Crystal; Space group; Case; Method; Result
ordered InP0.25As0.5Sb0.25; P3m1, no. 156; 10% unlike-species pairs, P3m1 ordering; r2SCAN meta-GGA; cell volume per atom 29.4 Å³ per atom
ordered Cs0.5Rb0.5SrCl3; Amm2, no. 38; -1% equibiaxial strain in (001); HSE06@PBE; calculated band-gap energy 6.64 eV